First-principles data

Crystal & Space group & Case & Functional & Remark & Result \\
\hline
RhPd3As8 & R-3 & (0001) surface, 10.4 Å film & r²SCAN & doubtful: the cells may differ in a second way, such as a distortion that only some of them made, so their differences needn't come from the stated change & slab thickness d between the centres of the outermost atoms 8.761 Å; minimum distance between any two atoms 2.443 Å \\
K$_{5}$AuI$_{4}$ & I4/mmm, No. 139 & neutral point defect V$_{K}$ (next to 6 I), 30 atoms/cell & RS-DDH & - & theoretical gap between the highest occupied and lowest unoccupied levels 0.000 eV \\
Mg3NiO4 & Pm-3m & Bi substituting for Ni, 1 in 8 & r2SCAN+rVV10 & - & substitution energy E$_{sub}$ 5.0 eV \\
tetragonal ordered RhIn$_{0.125}$Ga$_{0.125}$Al$_{0.75}$ & I4/mmm, no. 139 & - & r²SCAN & - & DOS within ~0.4 eV of E$_{F}$ 0.351 states/eV per atom; energy relative to the composition-weighted average of Rh$_{4}$GaAl$_{3}$ and Rh$_{4}$InAl$_{3}$ in their P4/mmm forms 3.852 meV/atom \\